DFT results

With PET-OMat-S (machine-learned potential), we obtain for Ti2CuAl3 in Cmmm a V/N of 15.2 Å³ per atom.
Calculations on Al₃PSb₂ in P3m1 (-1.6% uniaxial strain along [0001]) with PET-OMAD-S (machine-learned potential) yield a V/N of 25.8 Å³ per atom.
With PET-OMat-S+D3(BJ) (machine-learned potential), we obtain for cadmium tin bismuth arsenide (Cd₂Sn₂BiAs₃) in C2 a V/N of 30.5 Å³ per atom.
Calculations on WGe₅C₆ in C222 with HSE06 yield a V/N of 12.3 Å³ per atom.
With HISS, we obtain for magnesium lead tin sulfide (Mg₂Pb₂SnS₅) in R3m (+1.2% uniaxial strain along [0001]) a V/N of 22.5 Å³ per atom.
With MACE-MPA-0 (machine-learned potential), we obtain for yttrium lutetium hydride (YLuH₄) in P4/nmm (2 + 2 superlattice) a V/N of 11.2 Å³ per atom.
With LDA, we obtain for Si5C2Ge3 in R3m a V/N of 16.2 Å³ per atom.
With TM, we obtain for Y₃AsTe₂ in P3̄m1 (-0.75% biaxial strain in the (0001) plane) a V/N of 26.9 Å³ per atom.
Calculations on silver zinc indium selenide (AgZn₂InSe₄) in I4̄2m (-4.5% biaxial strain in the (001) plane) with r²SCAN yield a V/N of 24.3 Å³ per atom.
With AM05, we obtain for ZrTiC2 in Pmmn a V/N of 11.3 Å³ per atom.
Calculations on In4SbP3 in P-43m with PBEsol yield a V/N of 27.5 Å³ per atom.
With r²SCAN, we obtain for CsKBaMnBr₆ in P3m1 a V/N of 40.9 Å³ per atom.
Calculations on Zr₄Ti₄SiGe₃ in I4mm with HSE06 yield a V/N of 17.9 Å³ per atom.
With PBEsol, we obtain for Rb2CaCdAs2 in P-4m2 a V/N of 30.6 Å³ per atom.
With r²SCAN, we obtain for sodium palladium selenide (Na₂Pd₃Se₄) in Fmmm a V/N of 23.0 Å³ per atom.
With MACE-MPA-0 (machine-learned potential), we obtain for antiperovskite Sr₃SnO a V/N of 27.5 Å³ per atom.